DFT results

compound  space group  system  theory  remark  result
Ag2 cluster adsorbed on clean TiN(100)  -  lowest flat-lying form  r2SCAN+rVV10  -  shortest intracluster Ag–Ag distance 2.70 angstrom; shortest adsorbate–Ti(surface) distance 2.82 angstrom; overall charge state of the cluster from Bader charge analysis -0.48 e; net Hirshfeld spin moment of the cluster 0.0 Bohr magnetons; adhesion energy relative to the free cluster frozen in its supported geometry (positive = bound) 1.84 eV
CoH(PF$_2$)(PF$_3$)* → Co(PF$_2$)(PF$_3$)* + H* on Al/Co-terminated CoAl(110)  -  -  harmonic transition-state theory on RPBE//rev-vdW-DF2  -  200 °C forward rate constant, log10(k/s⁻¹) 12.2; 300 °C forward rate constant, log10(k/s⁻¹) 12.4; 400 °C forward rate constant, log10(k/s⁻¹) 12.6; log10 of the site-normalized backward rate constant in s⁻¹ at unit coverages, 300 °C 12.1
(111)-oriented silicon with H termination (1 H per surface Si)  -  reaction Si-H* + AlCl3 → Si-AlCl2* + HCl (ligand exchange on a hydrogen-ended surface), 1.15 nm² cell  HSE06-D3(BJ)//r2SCAN+rVV10  its k-points omit Γ, so the gap may be too wide  lowest unoccupied eigenvalue of the final-state slab (E$_{vac}$ = 0, any gas-phase product removed) -3.86 eV
freestanding (001)-oriented rutile TiO$_2$ (P42/mnm) film 10 cation layers thick  -  2×2 cell, with 8 H2O taken up on each face per 84 Å² cell  r2SCAN+rVV10  not checked against measurements; sensitive to the arrangement of H; the k-mesh can miss a band edge  IP (average of both sides) 6.16 eV; average electron affinity (EA) of the top and bottom surfaces 3.73 eV; calculated E$_g$ (counting any surface states) 2.42 eV
regular Si-O bond near the interface of SiO2 on Si0.75Ge0.25(001) strained to Si  -  0.6 Å into the Si0.75Ge0.25 from interface 1, total charge 0, reaction: Si-O + H2 → Si-H + H-O  RPBE + transition-state theory with a kT/h prefactor  one path at one site in one model; not checked against measurements  log10 of the ZPE-corrected reverse rate constant in s⁻¹ at 125 °C 8.2; log10 of the ZPE-corrected reverse rate constant in s⁻¹ at 400 °C 10.3
clean ruthenium (0001) surface  -  bis(2,4-dimethylpentadienyl)ruthenium adsorbed on a full inhibitor layer of aniline (bound by aniline → C6H6N* + ½ H2; 1.9 per nm²), 1.57 nm² cell  transition-state theory on optB88-vdW//r2SCAN+rVV10  not checked against measurements; with estimated vibrations  activation energy for molecular desorption from the Arrhenius equation at 250 °C 1.06 eV; log10 of the first-order rate constant for molecular desorption in s⁻¹ at 150 °C 6.3; log10 of the first-order rate constant for molecular desorption in s⁻¹ at 250 °C 8.7; log10 of the first-order rate constant for molecular desorption in s⁻¹ at 350 °C 10.4
neutral Sb atom interacting with a second neutral Sb atom in vacuum  -  lowest electronic state found, head-on collision, by centre-of-mass energy  scalar-relativistic PBE0  not checked against measurements  turning-point distance for a collision energy of 1000 eV 0.736 angstrom; turning-point distance for a collision energy of 3000 eV 0.531 angstrom
one Re atom on free-standing pristine monolayer 1H-WS2  -  -  r2SCAN+rVV10  this method missed its lab check  energy at the through-sheet saddle point with respect to bulk rhenium 8.96 eV
a-InGaZnO (In:Ga:Zn = 5:1:3)  -  In atom (bonded to 5 O at 2.06 to 2.22 Å), defect-free, quenched sample 4  LAK on r2SCAN geometries  such values missed their lab check, which had only other elements; a learned potential made the glass; the sign means little, as η is near 1  C_Q(¹¹⁵In) 265 MHz
amorphous In-Zn-O with In:Zn = 1:1  -  hydroxyl's O at interstitial H (charge -1; with two electrons trapped on metals)  LAK ΔSCF on r2SCAN geometries  a learned potential made the glass; without the cell's charged background, about 0.2 eV higher per unit of positive charge; most sites may ionize in a larger cell; some sites aren't minima in HSE06; most sites include a lasting rearrangement of the glass; most sites are probably less stable than at charge +1  ΔE$_B$(O 1s) relative to the O average in the defect-free film (mean of 16 sites) 1.18 eV; O 1s chemical shift with respect to the average O 1s binding energy in the defect-free film, lowest of 16 sites 0.19 eV; O 1s BE shift vs. the defect-free film's O mean (highest of 16 sites) 1.93 eV; mean core-level binding-energy shift ΔE$_B$ of O 1s (6 sites bonded to 2 In and 1 Zn, zero at the O average of the defect-free film) 1.12 eV; mean O 1s core-level binding-energy shift over the 5 sites bonded to 3 In (relative to the O mean in the defect-free film) 1.52 eV
MoO$_2$Cl$_2$* → MoO$_2$Cl* + Cl* on Mo(321) already carrying 10.8 × 10¹⁴ O adatoms/cm²  -  1.11 nm² cell  harmonic transition-state theory on rev-vdW-DF2  this method missed its lab check on clean surfaces' barriers; the layer rearranges into a higher form than its reference, and a lower one may exist; an adsorbed state may be short-lived; may be too fast, as any rise to the separated fragments isn't counted; further bonds break past the saddle  200 °C forward rate constant, log10(k/s⁻¹) 11.0; 300 °C forward rate constant, log10(k/s⁻¹) 11.3; 400 °C forward rate constant, log10(k/s⁻¹) 11.6
1,3-dimethylimidazol-2-ylidene adsorbed on hydroxylated monoclinic ZrO2(-111), with 4.5 bridging OH per nm²  -  coverage 0.75 per nm², intact  HSE06-D3//r2SCAN+rVV10  not checked against measurements; a bond of the surface opens  adsorption energy, negative when adsorption is favourable -1.71 eV
diamond-cubic Ge  Fd$\bar{3}$m, no. 227  F in an interstitial position next to the vacancy, net spin 0 μB at charge +1 and 1 μB at charge 0  HISS  the carrier changes its orbital on the way; from an extrapolated curve; such barriers missed their lab check, and real ones can be far lower  classical e⁻ capture barrier (CCD curve crossing, q$_{initial}$ = +1) 0.63 eV
rutile-type TiO$_2$  -  (100) film strained 50% of the way to the lattice of SnO2, space group Pnn2, the ideal rutile cell's axes  LDA  the same calculation in r2SCAN+rVV10 missed its lab check; the cell is polar, so this may be a frozen ferroelectric's response; r2SCAN+rVV10 missed a lab check of how strain shifts anatase's soft mode; undoped rutile TiO2 comes out much too soft  soft-mode frequency along the a axis 176 1/cm; frequency of the soft mode polarized along b 156 1/cm; polar soft-mode frequency ω$_{SM}$ along c 208 1/cm; relative weight of the soft mode in the phonon part of the permittivity (E ∥ a) 0.92; Δε$_{soft}$/ε$_{ion}$ along b 0.94; proportion of the ionic dielectric response along c arising from the soft phonon 0.97
Al  Fm$\bar{3}$m, no. 225  under a constant hydrostatic tension of 2 GPa, in tension along [100], other stresses relaxed, stress and strain counted from the hydrostatic state  r2SCAN  -  separation of the neighboring aluminum atoms pulled apart most under tensile loading to 0% strain 2.841 angstrom; separation of the neighboring aluminum atoms pulled apart most under tensile loading to 1% strain 2.851 angstrom; separation of the neighboring aluminum atoms pulled apart most under tensile loading to 2.5% strain 2.867 angstrom; separation of the neighboring aluminum atoms pulled apart most under tensile loading to 5% strain 2.895 angstrom; separation of the neighboring aluminum atoms pulled apart most under tensile loading to 7.5% strain 2.924 angstrom; separation of the neighboring aluminum atoms pulled apart most under tensile loading to 10% strain 2.956 angstrom
adsorbed Al(CH$_3$CH(CH$_2$)CH$_3$)2F on the Al-terminated (110) surface of γ-TiAl  -  -  RPBE//rev-vdW-DF2  the same calculation in rev-vdW-DF2 missed its lab check  surface binding energy of the adsorbate, E$_b$ (negative if bound) -0.38 eV; formation energy referenced to solid Al and gas-phase CH$_4$, HF and H$_2$ 4.66 eV